r²SCAN+rVV10 predicts that NaPuBr4 [#12] has an electron effective mass for density of states calculations of 26 mₑ, an effective density of states at the conduction band edge at 300 K of 3.3e+21 per cm³, an energy difference from the first conduction band to the next with the same spin of 0.21 eV, a valence band DOS mass of 28 mₑ, an effective density of states in the valence band at 300 K of 3.8e+21 per cm³ and an E(VB) − E(VB−1) in the spin channel of the valence-band maximum of 0.10 eV.

r²SCAN+rVV10 gives Rb4GeSe4 [#137] an electron effective mass for density of states calculations of 0.44 mₑ, an effective density of states at the conduction band edge at 300 K of 7.3e+18 per cm³, a ΔE to next CB of 0.13 eV, a hole effective mass of 7.0 mₑ, a valence band DOS mass of 8.5 mₑ and an effective density of states in the valence band at 300 K of 6.2e+20 per cm³.

r²SCAN+U gives Cu2Ti3Nb(PO4)6 [#146] an electron effective mass for density of states calculations of 16 mₑ, an effective density of states at the conduction band edge at 300 K of 1.5e+21 per cm³, an energy difference from the first conduction band to the next with the same spin of 0.01 eV, a spin splitting between the conduction band edges of 0.02 eV, a valence band DOS mass of 12 mₑ and an effective density of states in the valence band at 300 K of 1e+21 per cm³.

r²SCAN predicts that Cs2NbF7 [#15] has an electron effective mass for density of states calculations of 19 mₑ, an effective density of states at the conduction band edge at 300 K of 2e+21 per cm³, a ΔE to next CB of 0.00 eV, a hole effective mass of 28 mₑ, a valence band DOS mass of 18 mₑ and an effective density of states in the valence band at 300 K of 1.9e+21 per cm³.

r²SCAN+rVV10 gives K3NpPu3Se8 [#166] an electron effective mass for density of states calculations of 6.8 mₑ, an effective density of states at the conduction band edge at 300 K of 4.5e+20 per cm³, an energy difference from the first conduction band to the next with the same spin of 0.00 eV, a spin splitting between the conduction band edges of 0.96 eV, a hole effective mass of 1.8 mₑ and a valence band DOS mass of 1.5 mₑ.

r²SCAN gives YTiSbO6 [P-31c] an electron effective mass for density of states calculations of 3.3 mₑ, an effective density of states at the conduction band edge at 300 K of 1.5e+20 per cm³, a ΔE to next CB of 0.00 eV, a hole effective mass of 4.7 mₑ, a valence band DOS mass of 14 mₑ and an effective density of states in the valence band at 300 K of 1.4e+21 per cm³.

r²SCAN+rVV10 predicts that CaAl2Br8 [#12] has an electron effective mass for density of states calculations of 0.46 mₑ, an effective density of states at the conduction band edge at 300 K of 7.9e+18 per cm³, a ΔE to next CB of 0.71 eV, a hole effective mass of 5.1 mₑ, a valence band DOS mass of 5.1 mₑ and an effective density of states in the valence band at 300 K of 2.9e+20 per cm³.

r²SCAN+U predicts that MgV3O8 [#8] has an electron effective mass for density of states calculations of 3.6 mₑ, an effective density of states at the conduction band edge at 300 K of 1.7e+20 per cm³, an energy difference from the first conduction band to the next with the same spin of 0.47 eV, a spin splitting between the conduction band edges of 0.19 eV, a hole effective mass of 6.2 mₑ and a valence band DOS mass of 9.1 mₑ.

r²SCAN predicts that Li4DyHo3S8 [#166] has an electron effective mass for density of states calculations of 1.1 mₑ, an effective density of states at the conduction band edge at 300 K of 3e+19 per cm³, a ΔE to next CB of 0.00 eV, a hole effective mass of 0.96 mₑ, a valence band DOS mass of 2.8 mₑ and an effective density of states in the valence band at 300 K of 1.1e+20 per cm³.

r²SCAN predicts that KBaPdH3 [#194] has an electron effective mass for density of states calculations of 4.2 mₑ, an effective density of states at the conduction band edge at 300 K of 2.2e+20 per cm³, a ΔE to next CB of 0.00 eV, a hole effective mass of 0.97 mₑ, a valence band DOS mass of 1.4 mₑ and an effective density of states in the valence band at 300 K of 4.3e+19 per cm³.

r²SCAN+rVV10 predicts that AgI [F-43m] has an electron effective mass for density of states calculations of 0.20 mₑ, an effective density of states at the conduction band edge at 300 K of 2.3e+18 per cm³, a ΔE to next CB of 4.35 eV, a hole effective mass of 0.81 mₑ, a valence band DOS mass of 2.1 mₑ and an effective density of states in the valence band at 300 K of 7.8e+19 per cm³.

r²SCAN+U predicts that MgNiCm2O6 [#148] has an electron effective mass for density of states calculations of 4.4 mₑ, an effective density of states at the conduction band edge at 300 K of 2.3e+20 per cm³, an energy difference from the first conduction band to the next with the same spin of 0.45 eV, a hole effective mass of 3.3 mₑ, a valence band DOS mass of 9.3 mₑ and an effective density of states in the valence band at 300 K of 7.1e+20 per cm³.